Calculated properties

wurtzite CdS (P63mc), interstitial Co; r²SCAN+rVV10; minimum Co–S interatomic distance in charge state +2 2.29 Å; minimum Co–S interatomic distance in charge state +1 2.29 Å